Computed values

zinc-blende BP in F-43m, (110) surface, 9.6 Å film by DFT-PBEsol → valence band maximum below the vacuum level 5.59 eV
InAl2AsBi2 in No. 8, (010) slab, 6.7 Å thick film by DFT (r2SCAN) → E_vac − E_CBM 4.47 eV
W2B in No. 140, neutral interstitial N, 24-atom host supercell by DFT (r2SCAN) → maximum host-atom displacement 0.293 Å
Ag in R-3m, (0001) surface, 14.6 Å film by DFT-PBE → calculated band gap Eg 0.00 eV [measured: bulk Ag (Fm-3m): band gap 0 eV (a metal, no gap)]
2H-NbS2 in No. 194 by rev-vdW-DF2 → atomic volume 19.3 Å³ per atom
HfZrCN in P4/mmm, (110) surface, 4.6 Å film by DFT-PBEsol → work function 2.64 eV
NaLaS2 in I41/amd, (110) surface, 6.1 Å film by DFT-PBEsol → calculated smallest direct gap 1.904 eV
ScZn3 in No. 194, (0001) slab, 4.3 Å thick film by PET-OMAD-S (machine-learned potential) → E_surf 1.27 J/m²
Re2MoO9 in No. 65 by DFT-PBE (remark: doubtful) → electronic DOS in a window of about ±0.4 eV centered on the Fermi energy 0.308 states/eV per atom
Cd2ZnS2Se in No. 44, (010) slab, 6.2 Å thick film by HSE06@PBE → E_vac − E_CBM 3.91 eV
GdY5 in No. 38, (010) slab, 3.6 Å thick film by DFT-PBEsol → work function 2.83 eV
NbSi2 in P3112 by DFT (r2SCAN) → electronic DOS in a window of about ±0.4 eV centered on the Fermi energy 0.300 states/eV per atom
NiAs2 in No. 2 by DFT-PBEsol → lattice parameter a 4.435 Å, length of lattice vector b 4.435 Å, lattice parameter c 5.935 Å
PbBi in No. 123, (110) slab, 15.0 Å thick film by PET-OMat-S (machine-learned potential) → E_surf 0.28 J/m²
BaMg2Bi2 in P-3m1, La substituting for Ba, 1 in 6 by DFT (r2SCAN) → calculated largest spacing between adjacent energy levels near the Fermi level 1.024 eV, calculated HOMO-LUMO gap 0.000 eV
ZrSnS4 in No. 10, 2D slab, number of layers: 1 by DFT-PBE → valence band maximum below the vacuum level 6.53 eV